Simulation summary

Formula  Space group  Theory  Result
MgFe2NiC  P4/mmm  r²SCAN  unscreened plasma energy of free electrons 2.80 eV; lowest plasmon 15.93 eV; plasmonic quality −ε1/ε2 at 633 nm 0.08; sunlight absorbed by an opaque piece 48 %; daylight through a 10 nm film 39 %; mean interband ε2 from 800 to 2500 nm 32
face-centered cubic tin  -  r²SCAN  unscreened plasma energy of free electrons 11.29 eV; lowest plasmon 13.43 eV; interband onset 0.47 eV; plasmonic quality −ε1/ε2 at 633 nm 0.77; sunlight absorbed by an opaque piece 13 %; daylight through a 10 nm film 9 %
Y4PdZn3  P4/mmm  r²SCAN  unscreened plasma energy of free electrons 3.81 eV; least unscreened plasma energy over polarisations 3.10 eV; lowest plasmon 12.24 eV; plasmonic quality −ε1/ε2 at 633 nm 0.16; sunlight absorbed by an opaque piece 45 %; daylight through a 10 nm film 35 %
Nb9Ni4Si  I4/mcm  r²SCAN  unscreened plasma energy of free electrons 2.19 eV; least unscreened plasma energy over polarisations 1.72 eV; lowest plasmon 19.23 eV; plasmonic quality −ε1/ε2 at 633 nm 0.17; sunlight absorbed by an opaque piece 33 %; daylight through a 10 nm film 15 %
Ti2MoP2  P4/mbm  r²SCAN  unscreened plasma energy of free electrons 4.45 eV; least unscreened plasma energy over polarisations 4.35 eV; lowest plasmon 21.09 eV; plasmonic quality −ε1/ε2 at 633 nm 0.19; sunlight absorbed by an opaque piece 39 %; daylight through a 10 nm film 26 %
URuSb2  P4/nmm  r²SCAN  unscreened plasma energy of free electrons 2.94 eV; least unscreened plasma energy over polarisations 1.57 eV; plasmonic quality −ε1/ε2 at 633 nm 0.10; sunlight absorbed by an opaque piece 41 %; daylight through a 10 nm film 24 %; mean interband ε2 from 800 to 2500 nm 47
PtAu6Zn10  P-31m  r²SCAN  unscreened plasma energy of free electrons 5.93 eV; least unscreened plasma energy over polarisations 5.46 eV; plasmonic quality −ε1/ε2 at 633 nm 1.0; sunlight absorbed by an opaque piece 23 %; daylight through a 10 nm film 22 %; width of hyperbolic range 0.00 eV
La6AlSe5  C2/m  r²SCAN+rVV10  unscreened plasma energy of free electrons 3.38 eV; least unscreened plasma energy over polarisations 3.24 eV; lowest plasmon 11.37 eV; sunlight absorbed by an opaque piece 58 %; daylight through a 10 nm film 55 %; width of hyperbolic range 0.00 eV
LaScRh2Ga2  P-3m1  r²SCAN  unscreened plasma energy of free electrons 3.35 eV; least unscreened plasma energy over polarisations 2.36 eV; lowest plasmon 13.53 eV; plasmonic quality −ε1/ε2 at 633 nm 0.17; sunlight absorbed by an opaque piece 45 %; daylight through a 10 nm film 30 %
La6CTe5  C2/m  r²SCAN+rVV10  unscreened plasma energy of free electrons 2.96 eV; least unscreened plasma energy over polarisations 2.89 eV; lowest plasmon 10.75 eV; sunlight absorbed by an opaque piece 65 %; daylight through a 10 nm film 68 %; width of hyperbolic range 0.00 eV
Ag2AuBi  P4/mmm  r²SCAN  unscreened plasma energy of free electrons 7.62 eV; least unscreened plasma energy over polarisations 7.07 eV; lowest plasmon 10.28 eV; plasmonic quality −ε1/ε2 at 633 nm 0.85; sunlight absorbed by an opaque piece 27 %; daylight through a 10 nm film 28 %
Y2MnAuC  P4/mmm  r²SCAN  unscreened plasma energy of free electrons 3.13 eV; least unscreened plasma energy over polarisations 3.02 eV; lowest plasmon 13.48 eV; sunlight absorbed by an opaque piece 50 %; daylight through a 10 nm film 31 %; width of hyperbolic range 0.00 eV
Ni9GaSb2  P4/mmm  r²SCAN  unscreened plasma energy of free electrons 2.46 eV; least unscreened plasma energy over polarisations 2.01 eV; lowest plasmon 17.13 eV; plasmonic quality −ε1/ε2 at 633 nm 0.59; sunlight absorbed by an opaque piece 36 %; daylight through a 10 nm film 25 %
YbPtIn2  Cmcm  r²SCAN  unscreened plasma energy of free electrons 4.01 eV; least unscreened plasma energy over polarisations 3.67 eV; lowest plasmon 12.12 eV; plasmonic quality −ε1/ε2 at 633 nm 0.20; sunlight absorbed by an opaque piece 40 %; daylight through a 10 nm film 27 %
CeMg  P4/mmm  r²SCAN  unscreened plasma energy of free electrons 2.83 eV; least unscreened plasma energy over polarisations 2.74 eV; lowest plasmon 10.85 eV; plasmonic quality −ε1/ε2 at 633 nm 0.20; sunlight absorbed by an opaque piece 41 %; daylight through a 10 nm film 29 %
YZr2Zn2  Cmcm  r²SCAN  unscreened plasma energy of free electrons 2.48 eV; least unscreened plasma energy over polarisations 1.70 eV; lowest plasmon 14.47 eV; sunlight absorbed by an opaque piece 43 %; daylight through a 10 nm film 20 %; width of hyperbolic range 0.00 eV